* bulk ZnTe (F-43m) in which 1.56% of the tellurium sites are occupied by phosphorus (impurity density 2.8×10²⁰ cm⁻³), periodic array of neutral dopants, at the undoped r2SCAN+rVV10 lattice, no spin-orbit coupling: r²SCAN (remark: not checked against measurements) free-hole-to-acceptor ratio p/N_A 1
* bulk BAs (F-43m) in which 1.56% of the boron sites are occupied by beryllium (impurity density 5.7×10²⁰ cm⁻³), periodic array of neutral dopants, at the undoped r2SCAN lattice, no spin-orbit coupling: HSE06 on r2SCAN geometries (remark: not checked against measurements) free-hole-to-acceptor ratio p/N_A 1, calculated band gap of the pristine host 1.821 eV